Calculated properties

In on Mo's site in 2H-MoSe2 (P63/mmc) was studied in DD-RSH-CAM, where its nearest-neighbour distance dNN of In (neighbour: Se), charge 0 equals 2.67 Å, its displacement of In from the lattice site in charge state 0 equals 0.08 Å, its nearest-neighbour distance dNN of In (neighbour: Se), charge -1 equals 2.66 Å, its displacement of In from the lattice site in charge state -1 equals 0.07 Å, its nearest-neighbour distance dNN of In (neighbour: Se), charge -2 equals 2.64 Å and its displacement of In from the lattice site in charge state -2 equals 0.09 Å.